- ZnNi2Sb (zinc nickel antimonide) in Fm-3m, same cell size and shape as MgNi2Sb: DFT-r2SCAN mean distance to the closest neighbouring atom 2.646 angstrom, mean bond length between the Zn site and its 8 nearest neighbours 2.646 angstrom